First-principles data

- HfW$_2$TaC$_4$ (C2/m): MACE-MPA-0 (machine-learned potential) K$_0$ 344 GPa
- ordered BaSe$_{0.8}$Te$_{0.2}$ (I4/m), in the unit cell of Sr$_5$Se$_4$Te: r2SCAN meta-GGA K$_0$ 72 GPa